- isolated neutral Cu–Cd atom pair, lowest electronic state found, classical scattering by the repulsive part of the potential, by centre-of-mass energy: scalar-relativistic LDA (remark: not checked against measurements) diffusion cross section at 100 eV 4.32 Å², diffusion cross section at 300 eV 2.73 Å², diffusion cross section at 1000 eV 1.47 Å², diffusion cross section at 3000 eV 0.794 Å²
- single gas-phase pair of neutral Sr atoms, lowest electronic state found, classical scattering by the repulsive part of the potential, by centre-of-mass energy: scalar-relativistic r²SCAN (remark: not checked against measurements) diffusion cross section at 100 eV 5.28 Å², diffusion cross section at 300 eV 3.13 Å², diffusion cross section at 1000 eV 1.60 Å², diffusion cross section at 3000 eV 0.831 Å²
- isolated neutral Cs–Au atom pair, lowest electronic state found, classical scattering by the repulsive part of the potential, by centre-of-mass energy: scalar-relativistic MP2 (remark: not checked against measurements) diffusion cross section at 100 eV 5.90 Å², diffusion cross section at 300 eV 3.93 Å²
- an isolated pair of neutral Ga and Br atoms, lowest electronic state found, classical scattering by the repulsive part of the potential, by centre-of-mass energy: scalar-relativistic PBE0 (remark: not checked against measurements) diffusion cross section at 100 eV 3.93 Å², diffusion cross section at 300 eV 2.43 Å², diffusion cross section at 1000 eV 1.37 Å², diffusion cross section at 3000 eV 0.708 Å²
- isolated neutral K–Fe atom pair, lowest electronic state found, classical scattering by the repulsive part of the potential, by centre-of-mass energy: scalar-relativistic r²SCAN (remark: not checked against measurements) diffusion cross section at 100 eV 3.06 Å², diffusion cross section at 300 eV 1.81 Å², diffusion cross section at 1000 eV 0.965 Å², diffusion cross section at 3000 eV 0.461 Å²
- an isolated pair of neutral Y and Sn atoms, lowest electronic state found, classical scattering by the repulsive part of the potential, by centre-of-mass energy: scalar-relativistic Hartree-Fock (remark: not checked against measurements) diffusion cross section at 100 eV 5.51 Å², diffusion cross section at 300 eV 3.36 Å², diffusion cross section at 1000 eV 1.85 Å², diffusion cross section at 3000 eV 0.983 Å²
- an isolated pair of neutral H and Rb atoms, lowest electronic state found, classical scattering by the repulsive part of the potential, by centre-of-mass energy: scalar-relativistic ωB97M-V (remark: not checked against measurements) diffusion cross section at 100 eV 1.08 Å², diffusion cross section at 300 eV 0.457 Å², diffusion cross section at 1000 eV 0.151 Å², diffusion cross section at 3000 eV 0.0479 Å²
- isolated neutral Si–Ar atom pair, lowest electronic state found, classical scattering by the repulsive part of the potential, by centre-of-mass energy: scalar-relativistic r²SCAN (remark: not checked against measurements) diffusion cross section at 100 eV 3.35 Å², diffusion cross section at 300 eV 1.77 Å², diffusion cross section at 1000 eV 0.766 Å², diffusion cross section at 3000 eV 0.323 Å²
- isolated neutral V–Os atom pair, lowest electronic state found, classical scattering by the repulsive part of the potential, by centre-of-mass energy: scalar-relativistic ωB97M-V (remark: not checked against measurements) diffusion cross section at 100 eV 3.87 Å², diffusion cross section at 300 eV 2.59 Å², diffusion cross section at 1000 eV 1.52 Å², diffusion cross section at 3000 eV 0.830 Å²
- isolated neutral Mn–I atom pair, lowest electronic state found, classical scattering by the repulsive part of the potential, by centre-of-mass energy: scalar-relativistic PBE0 (remark: not checked against measurements) diffusion cross section at 100 eV 4.62 Å², diffusion cross section at 300 eV 2.86 Å², diffusion cross section at 1000 eV 1.50 Å², diffusion cross section at 3000 eV 0.787 Å²
- isolated neutral Sr–Bi atom pair, lowest electronic state found, classical scattering by the repulsive part of the potential, by centre-of-mass energy: scalar-relativistic PBE0 (remark: not checked against measurements) diffusion cross section at 100 eV 5.96 Å², diffusion cross section at 300 eV 3.70 Å², diffusion cross section at 1000 eV 2.07 Å², diffusion cross section at 3000 eV 1.13 Å²
- isolated neutral He–Br atom pair, lowest electronic state found, classical scattering by the repulsive part of the potential, by centre-of-mass energy: scalar-relativistic MP2 (remark: not checked against measurements) diffusion cross section at 100 eV 1.45 Å², diffusion cross section at 300 eV 0.711 Å², diffusion cross section at 1000 eV 0.263 Å², diffusion cross section at 3000 eV 0.0938 Å²
- an isolated pair of neutral Si and Zr atoms, lowest electronic state found, classical scattering by the repulsive part of the potential, by centre-of-mass energy: scalar-relativistic ωB97M-V (remark: not checked against measurements) diffusion cross section at 100 eV 3.86 Å², diffusion cross section at 300 eV 2.27 Å², diffusion cross section at 1000 eV 1.08 Å², diffusion cross section at 3000 eV 0.512 Å²
- isolated neutral Kr–Os atom pair, lowest electronic state found, classical scattering by the repulsive part of the potential, by centre-of-mass energy: scalar-relativistic PBE0 (remark: not checked against measurements) diffusion cross section at 100 eV 4.97 Å², diffusion cross section at 300 eV 3.23 Å², diffusion cross section at 1000 eV 1.83 Å², diffusion cross section at 3000 eV 1.01 Å²
- an isolated pair of neutral Cd and Os atoms, lowest electronic state found, classical scattering by the repulsive part of the potential, by centre-of-mass energy: scalar-relativistic CCSD(T) (remark: not checked against measurements) diffusion cross section at 100 eV 5.48 Å², diffusion cross section at 300 eV 3.54 Å²
- isolated neutral He–Be atom pair, lowest electronic state found, classical scattering by the repulsive part of the potential, by centre-of-mass energy: scalar-relativistic Hartree-Fock (remark: not checked against measurements) diffusion cross section at 100 eV 0.549 Å², diffusion cross section at 300 eV 0.189 Å², diffusion cross section at 1000 eV 0.0423 Å²